Calculated properties

[transition-state theory on rev-vdW-DF2//r²SCAN+rVV10] bare (110) face of tungsten, reaction AlCl3 → AlCl2* + Cl* at a full inhibitor layer of butanethiol (bound by BuSH → C4H9S* + ½ H2; 6.1 per nm²), in-plane cell area 1.48 nm², pressure of the gas 10 Pa (remark: not checked against measurements; from a constrained structure, not a true saddle; the inhibitors move aside, over an unknown barrier; the top may be a constrained point on the way into the layer; with estimated vibrations): activation energy of the reaction from the adsorbed state, from the local Arrhenius slope at 250 °C = 3.04 eV, log10(k/s⁻¹) from the adsorbed state at 250 °C = -16.5, log10(k_rev/s⁻¹) at 250 °C = -8.4, log10 of the reactive uptake coefficient at 250 °C = -30.2
[r²SCAN+rVV10] bare TiN(100), dicobalt hexacarbonyl tert-butylacetylene adsorbed, 1.16 nm² cell (remark: the adsorbed molecule has a nearly broken bond): change in surface dipole moment per simulation cell upon adsorption (positive when its positive end faces outward) = -0.61 e Å, work function change upon adsorption = 0.89 eV, zero-point energy correction to the adsorption energy = -0.02 eV